Simulation summary

formula  space group  theory  formation enthalpy [eV atom⁻¹]
HfZrTiPtAu2Al3  Pm, no. 6  PET-OMAD-S (machine-learned potential)  -0.75
K2TlCl3  Immm  DFT-PBEsol  -1.66